## amorphous HfO2 surface bearing 6.7 OH groups per nm², reaction O-H* + HfCp2Me2 → O-Hf(C5H5)Me2* + CpH (HfCp2Me2 = bis(cyclopentadienyl)dimethylhafnium) at a full inhibitor layer of acetic acid (bound by AcOH + OH* → C2H3O2* + H2O; 6.7 per nm²), less one molecule per cell,, A = 1.19 nm² per cell
ωB97M-V//r2SCAN+rVV10 results
remark: not checked against measurements; a surface atom is drawn up, over an unknown barrier; from a constrained structure, not a true saddle; one patch of a glass that a learned potential made
ETS − E(separated reactants): 1.69 eV
Ea from the adsorbed state: 2.55 eV
ΔETS = ETS(with inhibitor) − ETS(without inhibitor), best site on each surface: 1.64 eV